Simulation summary

Q: What does DFT-HSE06 give for interstitial N in monoclinic HfO2 (P21/c) (net spin 0 μB at charge +3 and 1 μB at charge +2) (remark: such values missed their lab check)?
A: The emission linewidth at 0 K for electron capture by the +3 charge state is 0.60 eV.